DFT results

an Ru atom inserted into amorphous SiBCN containing 8% H (charge +1, mean over cells' lowest sites) was studied in r²SCAN (remark: the glass is a bond-switching model; the guest binds to a flaw of the glass in some cells; charge or spin leaves the guest in some cells), where its net Bader charge of Ru equals 0.26 e and its spin moment of the whole cell (N↑ − N↓) equals 1 Bohr magnetons.
Within r2SCAN on r2SCAN+rVV10 geometries, a surface Ru atom (bonded to O and 9 Ru, and to C of the adsorbate; 1.0 Å below the adsorbate-free surface's top heavy atom; one of 2 alike) beside reacted AlMe3 (split into C2H6Al (on O and Ru) and CH3 (on Ru)) on Ru(0001), with a quarter layer of O in hcp hollows (2×2) (coverage 0.99 per nm²) (remark: other products may be lower) is found to have a ground-state q$_{Bader}$(Ru) of 0.30 e and a net Bader charge of the core-ionized ruthenium atom, core-hole charge included of -0.02 e.
A surface Ru atom (bonded to H, 6 Al and 4 Ru, and to Si of the adsorbate; 0.2 Å above the adsorbate-free surface's top heavy atom) beside reacted SiH(NMe2)3 (split into C6H18N3Si (on Ru) and H (on Ru)) on bare RuAl(110) (coverage 1.00 per nm²) was studied in r2SCAN on r2SCAN+rVV10 geometries (remark: other products may be lower), where its ground-state q$_{Bader}$(Ru) equals -1.81 e and its net Bader charge of the core-ionized ruthenium atom, core-hole charge included equals -1.71 e.
Vacancy-assisted Ru migration in vanadium mononitride (VN) (P-6m2) (on N's site, paired with a vacancy of N) was studied in r²SCAN, where its Q$_{B}$(Ru, TS) from Bader charge analysis equals -0.79 e, its magnetic moment of Ru at the transition state equals 0.0 Bohr magnetons, its transition-state relaxation volume equals 16.7 Å^3, its minimum Ru-N distance at the transition state equals 2.11 Å and its minimum Ru-V distance at the transition state equals 2.15 Å.
Ru on Ni's site in amorphous Ni55W45 (mean over sites) was studied in r²SCAN (remark: a learned potential made the glass), where its net Bader charge of Ru equals -0.55 e, its Bader volume of Ru equals 14.9 Å^3, its magnetic moment on Ru equals 0.0 Bohr magnetons and its separation of the ruthenium atom from its closest neighbor equals 2.42 Å.
lone Ru atom on a free-standing 1H-MoS$_{2}$ sheet, one layer thick, with Nb substituting for one Mo (where it lands) was studied in r2SCAN+rVV10, where its net Bader charge of Ru equals 0.53 e, its Ru magnetic moment (Hirshfeld) equals 2.08 Bohr magnetons, its spin moment of the whole cell (N↑ − N↓) equals 3 Bohr magnetons, its shortest Ru-S distance equals 2.31 Å and its shortest Ru-Nb distance equals 2.92 Å.
Ru migration by the vacancy mechanism in HfN (Fm-3m) (on N's site, paired with a vacancy of N) was studied in r²SCAN, where its Q$_{B}$(Ru, TS) from Bader charge analysis equals -1.65 e, its magnetic moment of Ru at the transition state equals 0.0 Bohr magnetons, its transition-state relaxation volume equals 22.0 Å^3, its minimum Ru-N distance at the transition state equals 2.05 Å and its minimum Ru-Hf distance at the transition state equals 2.38 Å.
an extra Ru atom in hydrogenated amorphous silicon nitride (SiN:H) with 20% H (charge 0, mean over cells) was studied in r²SCAN (remark: the glass is a bond-switching model; an electronic state is unsure), where its Bader atomic charge of Ru at the TS of the hop equals 0.12 e, its saddle-point net spin moment for migration equals 0.5 Bohr magnetons, its nearest-neighbor distance of Ru at the transition state of migration equals 1.69 Å and its distortion energy of the amorphous matrix at the saddle point for migration equals 4.38 eV.